First-principles data

Crystal & Symmetry & System & Theory & Density of states within about 0.4 eV of the Fermi energy [states/eV per atom] \\
\hline
TiNb$_{2}$MoSi$_{8}$ & C222 & V$_{\mathrm{Si}}^{0}$ (next to 1 Mo, 3 Nb, 9 Si and 1 Ti), 24-atom supercell & r2SCAN & 0.362 \\
TiTa$_{2}$Nb$_{2}$N$_{5}$ & I4/mmm & - & PBEsol & 0.453 \\
TaNb$_{5}$As$_{6}$ & P-6m2 & V$_{\mathrm{Nb}}^{0}$ (site 2 of 3), 36-atom supercell & r2SCAN & 0.496 \\
Si$_{5}$C$_{3}$Ge$_{2}$ & Imm2 & - & optB86b-vdW & 0.154 \\